Calculated properties

Q: What does ωB97X-D3(BJ) give for an intermediate formed when B(CH$_{3}$)$_{3}$ undergoes gas-phase ligand exchange with AlH$_{3}$ to yield BH(CH$_{3}$)$_{2}$ and AlH$_{2}$(CH$_{3}$) (on the singlet surface, new bonds made with the old ones still present)?
A: The distance between the B and C atoms whose bond is broken in the reaction is 1.73 Å, the Mayer bond order (MBO) of the B–C bond cleaved during the reaction is 0.80, the distance between the Al and H atoms whose bond is broken in the reaction is 1.69 Å, the Mayer bond order (MBO) of the Al–H bond cleaved during the reaction is 0.49, the boron–hydrogen distance for the bond that the reaction forms is 1.33 Å and the Mayer bond index of the B-H bond that the reaction creates is 0.44.

Task: estimate the ωB97X-D3(BJ) result for gaseous BMe2(NCO)⁻ (doublet, anion of: (isocyanato)dimethylborane) (remark: the ion is at best metastable).
Answer: center-to-ligand B-C separation 1.611 Å, boron–nitrogen distance 1.383 Å, ∠C–B–C 117 degrees, minimum bond angle θ(C–B–N) 120 degrees and maximum bond angle θ(C-B-N) 123 degrees

Task: estimate the PBE0-D3(BJ) result for gaseous BMe(OH)2.
Answer: central-atom-to-ligand B-C distance 1.570 Å, shortest B-O bond length (center to ligand) 1.362 Å, maximum centre–ligand B–O bond distance 1.373 Å, intrinsic atomic orbital partial charge on the central boron 0.61 e and QTAIM atomic charge q(B) at the central atom 2.25 e

Task: estimate the PBE0-D3(BJ) result for gaseous B(iPr)Cl2.
Answer: central-atom-to-ligand B-C distance 1.562 Å, central-atom-to-ligand B-Cl distance 1.753 Å, intrinsic atomic orbital partial charge on the central boron 0.23 e and QTAIM atomic charge q(B) at the central atom 2.01 e

Task: estimate the ωB97X-D3(BJ) result for gaseous BEt (name: ethylboron).
Answer: center-to-ligand B-C separation 1.540 Å

Q: What does ωB97X-D3(BJ) give for the product complex for the gas-phase ligand-exchange reaction AlH(CH$_{3}$)$_{2}$ + BCl$_{3}$ → AlH(CH$_{3}$)Cl + BCl$_{2}$CH$_{3}$ (singlet spin state)?
A: The boron–carbon distance for the bond that the reaction forms is 1.57 Å and the Mayer bond index of the B-C bond that the reaction creates is 1.27.

Q: What does ωB97X-D3(BJ) give for the reactant complex of the gas-phase ligand exchange Al(CH3CH(CH3)O)(CH3)2 + BH3 → AlH(CH3CH(CH3)O)(CH3) + BH2CH3 (singlet spin state)?
A: The boron–carbon distance for the bond that the reaction forms is 3.55 Å and the Mayer bond index of the B-C bond that the reaction creates is 0.00.

Q: What does PBE0-D3(BJ) give for gaseous [BMe2(NMe2)]2?
A: The central-atom-to-ligand B-C distance is 1.608 Å, the central-atom-to-ligand B-N distance is 1.632 Å, the intrinsic atomic orbital partial charge on the central boron is 0.26 e, the QTAIM atomic charge q(B) at the central atom is 2.02 e and the intramolecular distance between the two central atoms is 2.254 Å.

Task: estimate the ωB97X-D3(BJ) result for the gas-phase formation of BH(CH$_{3}$)$_{2}$ and BH$_{2}$CH$_{3}$ from B(CH$_{3}$)$_{3}$ and BH$_{3}$ via ligand exchange.
Answer: bond length r(B–C) (reactant 1, reacting bond) 1.58 Å, Mayer bond order in reactant 1 of the B–C bond involved in the reaction 1.19, B Hirshfeld charge (first reactant) 0.20 e, R_B–H (reacting bond in reactant 2) 1.20 Å, Mayer bond order of the second reactant's reacting boron–hydrogen bond 0.98 and Hirshfeld charge at the B center of the second reactant 0.18 e

Q: What does ωB97X-D3(BJ) give for gaseous BMe2(O2CH)⁻ (doublet, anion of: (formato)dimethylborane) (remark: the ion is at best metastable)?
A: The center-to-ligand B-C separation is 1.623 Å, the center-to-ligand B-O separation is 1.547 Å, the ∠C–B–C is 115 degrees, the minimum bond angle θ(C–B–O) is 112 degrees, the maximum bond angle θ(C-B-O) is 114 degrees and the ∠O–B–O is 87 degrees.

Q: What does ωB97X-D3(BJ) give for the product complex of the gas-phase ligand exchange Ga(C2H5)3 + BH3 → GaH(C2H5)2 + BH2CH2CH3 (singlet)?
A: The boron–carbon distance for the bond that the reaction forms is 1.60 Å and the Mayer bond index of the B-C bond that the reaction creates is 1.11.

Task: estimate the ωB97X-D3(BJ) result for gaseous BMe3(PH3) (name: trimethyl(phosphine)boron).
Answer: center-to-ligand B-C separation 1.623 Å, boron–phosphorus distance 2.011 Å, ∠C–B–C 114 degrees and angle C-B-P 104 degrees

Task: estimate the ωB97X-D3(BJ) result for gaseous B(CH2tBu)Cl2⁺ (doublet, cation of: dichloro(neopentyl)borane).
Answer: center-to-ligand B-C separation 1.704 Å, center-to-ligand B-Cl separation 1.702 Å, angle C-B-Cl 116 degrees and ∠Cl–B–Cl 127 degrees

Task: estimate the ωB97X-D3(BJ) result for an intermediate formed when Al(CH$_{3}$)$_{3}$ undergoes gas-phase ligand exchange with BH$_{3}$ to yield AlH(CH$_{3}$)$_{2}$ and BH$_{2}$CH$_{3}$ (on the singlet surface, new bonds made with the old ones still present).
Answer: boron–carbon distance for the bond that the reaction forms 1.69 Å and Mayer bond index of the B-C bond that the reaction creates 0.83

Task: estimate the ωB97X-D3(BJ) result for the gas-phase protolysis B(CH3)3 + HCOOH → B(CH3)2(OCHO) + CH4.
Answer: bond length r(B–C) (reactant 1, reacting bond) 1.58 Å, Mayer bond order in reactant 1 of the B–C bond involved in the reaction 1.19, B Hirshfeld charge (first reactant) 0.20 e, R_H–O (reacting bond in reactant 2) 0.97 Å and Mayer bond order of the second reactant's reacting hydrogen–oxygen bond 0.95

Q: What does ωB97X-D3(BJ) give for gaseous BMe(OMe)2⁺ (doublet, cation of: dimethoxy(methyl)borane)?
A: The center-to-ligand B-C separation is 1.552 Å, the length of the shortest bond between central B and ligand O is 1.314 Å, the max. central atom-ligand distance d(B-O) is 1.499 Å, the minimum bond angle θ(C–B–O) is 113 degrees, the maximum bond angle θ(C-B-O) is 136 degrees and the ∠O–B–O is 110 degrees.